DFT results

Within rSCAN, LaSbFe₂O₆ (R3, no. 146) (remark: doubtful: it includes the strain energy of another functional's geometry) is found to have an E_f of -2.03 eV atom⁻¹. Within LDA, VCd₂AsO₇ (C2/m, no. 12) (C2/m site ordering, fraction of unlike pairs = 0%) is found to have an energy relative to the ordered Cm structure of 10.93 meV/atom. Within PBE, Cu₆Cs₄Te₅ (P31m, no. 157) (+0.8% isotropic strain within the (112̄0) plane) is found to have a strain along the (112̄0) plane normal of -1.152 %. Within PET-OMat-S (machine-learned potential), Co₃GeSnS₂ (R3̄m, no. 166) is found to have an average volume per atom of 14.8 Å³ per atom.